glassy Si0.84Al0.16O1.42N0.33; r²SCAN+rVV10 (remark: a learned potential made the glass); density 2.477 g cm⁻³; E 97.3 GPa; mean cation coordination number 4.01; mean bond length 1.677 Å; formation energy relative to the pure elements -2.54 eV/atom
amorphous Si53Al47 oxide; r²SCAN+rVV10 (remark: a learned potential made the glass); density 2.539 g cm⁻³; E 82.8 GPa; mean cation coordination number 4.16; mean bond length 1.703 Å; formation energy relative to the pure elements -3.03 eV/atom
glassy Sb38Se33As24S5; r²SCAN+rVV10 (remark: a learned potential made the glass); density 5.197 g cm⁻³; E 22.6 GPa; mean number of nearest neighbours 2.74; mean bond length 2.630 Å; formation energy relative to the pure elements -0.0607 eV/atom
glassy Al2O3-MgO-Y2O3 (molar ratio 59.2:33.3:7.5); r²SCAN+rVV10 (remark: a learned potential made the glass); density 3.308 g cm⁻³; E 144 GPa; mean cation coordination number 4.72; mean bond length 1.911 Å; formation energy relative to the pure elements -3.24 eV/atom
amorphous Zr52Co27Ti21; DFT (r2SCAN) (remark: a learned potential made the glass); density 6.683 g cm⁻³; mean number of nearest neighbours 12.4; mean bond length 2.962 Å; formation energy relative to the pure elements -0.0414 eV/atom
glassy ZrO2-SiO2-Al2O3 (molar ratio 61.8:33.5:4.7); r²SCAN+rVV10 (remark: a learned potential made the glass); density 4.238 g cm⁻³; E 110 GPa; mean cation coordination number 5.42; mean bond length 1.986 Å; formation energy relative to the pure elements -3.37 eV/atom
glassy Se42Ge34Ga24; r²SCAN+rVV10 (remark: a learned potential made the glass); density 4.943 g cm⁻³; E 49.5 GPa; mean number of nearest neighbours 3.38; mean bond length 2.471 Å; formation energy relative to the pure elements -0.270 eV/atom
amorphous Y73Ti27 oxide; r²SCAN+rVV10 (remark: a learned potential made the glass); density 4.967 g cm⁻³; E 124 GPa; mean cation coordination number 6.36; mean bond length 2.220 Å; formation energy relative to the pure elements -3.74 eV/atom
glassy SiO2-B2O3-Y2O3 (molar ratio 54:24.8:21.2); r²SCAN+rVV10 (remark: a learned potential made the glass); density 3.260 g cm⁻³; E 72.7 GPa; mean cation coordination number 4.53; mean bond length 1.874 Å; formation energy relative to the pure elements -3.09 eV/atom
amorphous As17Te62Se21; r²SCAN+rVV10 (remark: a learned potential made the glass); density 5.309 g cm⁻³; E 17.8 GPa; mean number of nearest neighbours 2.30; mean bond length 2.675 Å; formation energy relative to the pure elements 0.0887 eV/atom
glassy Se84Ga11Te5; r²SCAN+rVV10 (remark: a learned potential made the glass); density 4.404 g cm⁻³; E 14.7 GPa; mean number of nearest neighbours 2.31; mean bond length 2.404 Å; formation energy relative to the pure elements -0.0833 eV/atom
amorphous In85Ge8Zn7 oxide; r²SCAN+rVV10 (remark: a learned potential made the glass); density 6.612 g cm⁻³; E 106 GPa; mean cation coordination number 5.40; mean bond length 2.123 Å; formation energy relative to the pure elements -1.77 eV/atom
glassy Al2O3-MgO-SiO2 (molar ratio 53.8:38.5:7.7); r²SCAN+rVV10 (remark: a learned potential made the glass); density 3.026 g cm⁻³; E 138 GPa; mean cation coordination number 4.57; mean bond length 1.854 Å; formation energy relative to the pure elements -3.15 eV/atom
glassy HfO2-SrO (molar ratio 72:28); r²SCAN+rVV10 (remark: a learned potential made the glass); density 7.865 g cm⁻³; E 105 GPa; mean cation coordination number 6.41; mean bond length 2.253 Å; formation energy relative to the pure elements -3.63 eV/atom
glassy Ge41As26Se20Te13; r²SCAN+rVV10 (remark: a learned potential made the glass); density 5.013 g cm⁻³; E 33.5 GPa; mean number of nearest neighbours 3.07; mean bond length 2.506 Å; formation energy relative to the pure elements 0.0130 eV/atom
glassy ZnO/GeO2-doped TeO2 (18 mol% ZnO and 5 mol% GeO2); r²SCAN+rVV10 (remark: a learned potential made the glass); density 5.455 g cm⁻³; E 45.0 GPa; mean cation coordination number 4.10; mean bond length 1.957 Å; formation energy relative to the pure elements -1.19 eV/atom
glassy GeO2-BaO (molar ratio 59:41); r²SCAN+rVV10 (remark: a learned potential made the glass); density 4.800 g cm⁻³; E 47.8 GPa; mean cation coordination number 5.53; mean bond length 2.340 Å; formation energy relative to the pure elements -2.33 eV/atom
glassy In0.46Ga0.37Sn0.17O1.585; r²SCAN+rVV10 (remark: a learned potential made the glass); density 6.286 g cm⁻³; E 106 GPa; mean cation coordination number 5.28; mean bond length 2.052 Å; formation energy relative to the pure elements -1.85 eV/atom
glassy Sb59Te23Se18; r²SCAN+rVV10 (remark: a learned potential made the glass); density 5.858 g cm⁻³; E 25.0 GPa; mean number of nearest neighbours 2.74; mean bond length 2.834 Å; formation energy relative to the pure elements -0.00341 eV/atom
glassy Se40Sb39Te21; r²SCAN+rVV10 (remark: a learned potential made the glass); density 5.465 g cm⁻³; E 20.1 GPa; mean bond length 2.736 Å; formation energy relative to the pure elements -0.126 eV/atom
glassy ZrO2-Ta2O5-TiO2 (molar ratio 71.1:20.5:8.4); r²SCAN+rVV10 (remark: a learned potential made the glass); density 6.349 g cm⁻³; E 119 GPa; mean cation coordination number 6.24; mean bond length 2.072 Å; formation energy relative to the pure elements -3.40 eV/atom
melt-quenched amorphous Co74Ta17Cu9; DFT (r2SCAN) (remark: a learned potential made the glass); density 10.95 g cm⁻³; mean number of nearest neighbours 12.4; mean bond length 2.586 Å; formation energy relative to the pure elements 0.100 eV/atom
amorphous Si90Zr10 oxynitride with 90% N; r²SCAN+rVV10 (remark: a learned potential made the glass); density 3.304 g cm⁻³; E 219 GPa; mean cation coordination number 4.18; mean bond length 1.792 Å; formation energy relative to the pure elements -1.28 eV/atom
amorphous Hf62Zr38 oxynitride with 8% N; r²SCAN+rVV10 (remark: a learned potential made the glass); density 8.118 g cm⁻³; E 148 GPa; mean cation coordination number 6.46; mean bond length 2.124 Å; formation energy relative to the pure elements -3.52 eV/atom
glassy Hf0.65Ba0.35O0.99N0.44; r²SCAN+rVV10 (remark: a learned potential made the glass); density 7.739 g cm⁻³; E 81.2 GPa; mean cation coordination number 5.85; mean bond length 2.370 Å; formation energy relative to the pure elements -2.90 eV/atom
glassy Al2O3-SnO2-In2O3-Ga2O3 (molar ratio 26.7:47.3:15.3:10.7); r²SCAN+rVV10 (remark: a learned potential made the glass); density 5.365 g cm⁻³; E 126 GPa; mean cation coordination number 5.18; mean bond length 1.974 Å; formation energy relative to the pure elements -2.26 eV/atom
glassy Si0.51Al0.31Y0.18O1.39N0.24; a learned potential; density 3.129 g cm⁻³; atomic density 77.11 atoms/nm³; mean cation coordination number 4.551
glassy S61Ge19Se13Sb7; r²SCAN+rVV10 (remark: a learned potential made the glass); density 3.075 g cm⁻³; E 14.9 GPa; mean number of nearest neighbours 2.47; mean bond length 2.280 Å; formation energy relative to the pure elements -0.168 eV/atom
amorphous Ti58Si31Zr11; DFT (r2SCAN) (remark: a learned potential made the glass); density 4.661 g cm⁻³; mean number of nearest neighbours 11.9; mean bond length 2.863 Å; formation energy relative to the pure elements -0.454 eV/atom
glassy HfO2-Ta2O5-Y2O3-La2O3 (molar ratio 63:18.5:11:7.5); r²SCAN+rVV10 (remark: a learned potential made the glass); density 8.074 g cm⁻³; E 117 GPa; mean cation coordination number 6.38; mean bond length 2.158 Å; formation energy relative to the pure elements -3.57 eV/atom
glassy Se45Ge35Te20; r²SCAN+rVV10 (remark: a learned potential made the glass); density 4.654 g cm⁻³; E 19.2 GPa; mean number of nearest neighbours 2.69; mean bond length 2.470 Å; formation energy relative to the pure elements -0.116 eV/atom
amorphous Hf70Si30 oxide; r²SCAN+rVV10 (remark: a learned potential made the glass); density 7.177 g cm⁻³; E 125 GPa; mean cation coordination number 5.62; mean bond length 1.999 Å; formation energy relative to the pure elements -3.48 eV/atom